| compound | system | theory | remark | result |
|---|---|---|---|---|
| tetragonal (P42/nmc) Hf0.5Zr0.5O2 with Y on 12.5% of the cation sites and Mo on 6.25% of the cation sites | stress-free, one quasi-random Hf13Zr13Y4Mo2O64 cell | r²SCAN+rVV10 | not checked against measurements; the tetragonal cell is distorted, and is tetragonal only on average | mean electronic dielectric constant 4.95 |
| HCOOH* dissociation into HCO* and OH* on Cl-precovered Rh(211) (5.6 Cl/nm²) | slab area 1.07 × 10⁻¹⁴ cm² per cell | harmonic transition-state theory on optB88-vdW//rev-vdW-DF2 | the same calculation in rev-vdW-DF2 missed its lab check on clean surfaces' barriers; the barrier may be too high, as the path starts above the reactants' lowest state; the layer rearranges into a higher form than its reference, and a lower one may exist | log10(k$_f$/s⁻¹) at 200 °C 1.6; log10(k$_f$/s⁻¹) at 300 °C 3.4; log10(k$_f$/s⁻¹) at 400 °C 4.7; log10 k$_b$ (s⁻¹ per site, unit coverages) at 300 °C 6.7; log10 of the reactive sticking coefficient at 300 °C, neglecting site blocking by the layer -7.8 |